First-principles data

PBEsol ΔSCF on r2SCAN geometries predicts that the Sn_Al defect in rhombohedral LaAlO3 (charge -1, atom: Sn with 6 O at 2.11 to 2.20 Å, part of the defect) (remark: such values missed their lab check, which had only other elements) has a core-level Sn 3d binding-energy shift (relative to Sn on Al's site at charge +1) of -1.64 eV.
r2SCAN ΔSCF gives the Sn_Hf-Y_Hf associate in m-HfO2 (charge -1, atom: Sn with 7 O at 1.99 to 2.56 Å, part of the defect) (remark: such values missed their lab check, which had only other elements) a core-level Sn 3d binding-energy shift (relative to Sn on Hf's site at charge 0) of -0.26 eV, an initial-state part of the Sn 3d shift (relative to Sn on Hf's site at charge 0) of -0.29 eV and a final-state (screening) part of the Sn 3d shift (relative to Sn on Hf's site at charge 0) of 0.03 eV.